DFT results

| formula | space group | system | functional | remark | result |
|---|---|---|---|---|---|
| an isolated pair of neutral S and Hg atoms | - | lowest electronic state found | scalar-relativistic r²SCAN | - | HOMO energy at 1.3 Å -6.28 eV; HOMO energy at 1.4 Å -6.21 eV; HOMO energy at 1.5 Å -6.16 eV; HOMO energy at 1.6 Å -6.13 eV; HOMO energy at 1.8 Å -6.05 eV; HOMO energy at 2 Å -5.92 eV |
| TiSi$_2$(001) (Strukturbericht C54, clean surface) | - | C atom (bonded to 3 H and C) of intact adsorbed EtOH, θ = 0.64 nm⁻² | r²SCAN+rVV10 | the thin slab distorts; the surface is metastable, as it has a lower form | internuclear distance of the carbon-hydrogen bond 1.09 angstrom; length of the C–C bond 1.51 angstrom; vertical offset Δz from the highest non-H atom of the pre-adsorption surface 3.8 angstrom |
| 2H-WS2 | P63/mmc | Ag on W's site | DD-RSH-CAM | less sure for a partly filled d or f shell | (0/−) defect level above the top of the valence band 0.48 eV; (0/−) defect level below the bottom of the conduction band 1.14 eV |
| bare TiN(100) | - | reaction [C4H9S]* + RuO4 → [C4H9S]ORuO3* at a full inhibitor layer of butanethiol (bound by BuSH → C4H9S* + ½ H2; 5.6 per nm²), 1.78 nm² cell, gas at 10 Pa | transition-state theory on rev-vdW-DF2//r²SCAN+rVV10 | not checked against measurements; from a constrained structure, not a true saddle; other bonds change too; the reference layer relaxed to a lower form; the top may be a constrained point on the way into the layer; with estimated vibrations | log10 of the net rate per site in s⁻¹ at 150 °C, ignoring competing reactions -10.6; log10 of the net rate per site in s⁻¹ at 250 °C, ignoring competing reactions -8.5; log10 of the net rate per site in s⁻¹ at 350 °C, ignoring competing reactions -7.0 |